Q: What does PBEsol give for H7 Re1 Sr3 [P63/mmc] (under uniaxial strain of -3% in the [0001] direction) (remark: doubtful)?
A: The directional harmonic mean hole mass ⟨1/mh*⟩⁻¹ is 1.496 m₀.

Q: What does PBE+D3(BJ) give for O5 Ta1 V1 [P21/m] ((001) in-plane biaxial strain of +1.2%) (remark: doubtful)?
A: The directional harmonic mean hole mass ⟨1/mh*⟩⁻¹ is 2.384 m₀.

Q: What does PBE give for NaSbF6 [Fm-3m] (+1.6% uniaxial strain along [110], other dimensions held) (remark: doubtful)?
A: The directional harmonic mean hole mass ⟨1/mh*⟩⁻¹ is 5.504 m₀.

Q: What does GLLB-SC give for cubic BaTiO3 [Pm-3m] (-4.5% biaxial strain in the (110) plane)?
A: The directional harmonic mean hole mass ⟨1/mh*⟩⁻¹ is 0.689 m₀.